First-principles data

MS0 gives SnS(100) surface (No. 87) (11.1 Å film) a computed smallest valence-to-conduction band gap at the same k-point of 1.820 eV. Measurements on bulk SnS (orthorhombic, Pnma) find a smallest direct gap of 1.3 eV (approximate).
DFT (r2SCAN) gives silicon incorporated on the gallium sublattice (site 2 of 8) in Ga8PAs7 (No. 8) (1 in 16) (remark: doubtful) a substitution energy of 1.62 eV.
MACE-MPA-0 (machine-learned potential) gives CoCu3 (C2/m) a Voigt–Reuss–Hill shear modulus of 59.24 GPa, a Young's modulus E in the Hill approximation of 156.4 GPa, a Voigt-Reuss-Hill Poisson ratio ν_VRH of 0.321, an isotropic aggregate V_P of 5.034 km s⁻¹, a polycrystalline shear wave velocity of 2.587 km s⁻¹ and a Debye characteristic temperature from elastic data of 379.9 K.
DD-r²SCANH predicts that MgLiCl2Br (No. 11) has a computed maximum bandgap in the neighbourhood of the Fermi energy of 8.049 eV and a computed E_LUMO − E_HOMO of 8.049 eV.
DFT (PBEsol) predicts that Hf6Ni2CO (C2/m) has a bulk elastic modulus of 175 GPa.
HISS gives the (001) surface of Rh8Co (I4/mmm) (7.5 Å film) (remark: not the ground state) a computed bandgap energy of 0.00 eV.
optPBE-vdW gives W2LuYN6 (No. 15) (remark: doubtful: it includes the strain energy of another functional's geometry) a formation energy per atom of -1.13 eV atom⁻¹.
hybrid DFT (HSE06) predicts that magnesium incorporated on the lanthanum sublattice in rhombohedral CuLaO3 (1 in 8) (remark: doubtful: it includes the strain energy of another functional's geometry) has a substitution energy of 5.36 eV.
DFT (PBEsol) predicts that Zn substituting for Li (6-fold site) in NaLi2CoF6 (R3) (1 in 8) has a cell length a of 5.155 Å, a lattice constant c of 14.17 Å, an average bond length at the dopant site (6 nearest neighbors) of 2.065 Å and a volume change per atom of 0.633 %.
DFT (r2SCAN) predicts that neutral antisite indium on the platinum sublattice (site 5 of 5) in In3Pt12Fe (No. 123) (32-atom cell, from the pure elements) has a formation energy of -0.64 eV.
vdW-DF gives GaRh2CaGe(100) surface (No. 129) (8.3 Å film) (remark: doubtful: it includes the strain energy of another functional's geometry) a surface energy per unit area of 1.16 J/m2.
DFT (PBEsol) gives RuTi4(10-10) surface (No. 166) (6.4 Å film) a D(E) averaged from about 0.2 eV below to about 0.2 eV above E_F of 1.438 states/eV per atom.
DFT (r2SCAN) gives Ir8ReMn (No. 83) a D(E) averaged from about 0.4 eV below to about 0.4 eV above E_F of 0.787 states/eV per atom, a spin polarization P close to the Fermi level of 1.41 %, a Voigt–Reuss–Hill shear modulus of 200.2 GPa, a Young's modulus E in the Hill approximation of 499.2 GPa, a largest on-site spin moment of 3.677 μ_B and an excess enthalpy over a mechanical mixture of I4/m MnIr4 and I4/m ReIr4 of -0.580 meV/atom.
r²SCAN0 predicts that zinc blende GaAs (No. 216) has a computed maximum bandgap in the neighbourhood of the Fermi energy of 2.200 eV and a computed E_LUMO − E_HOMO of 2.200 eV. Experiment gives it a band gap of 1.43 eV (zincblende).
vdW-DF predicts that Ag3Au7 (No. 12) has a D(E) averaged from about 0.4 eV below to about 0.4 eV above E_F of 0.253 states/eV per atom.
DFT (r2SCAN) predicts that neutral antisite niobium on the zirconium sublattice in NbTi3ZrN5 (No. 160) (40-atom cell) (remark: doubtful: the cells may differ in a second way, such as a distortion that only some of them made, so their differences needn't come from the stated change) has a D(E) averaged from about 0.4 eV below to about 0.4 eV above E_F of 0.396 states/eV per atom.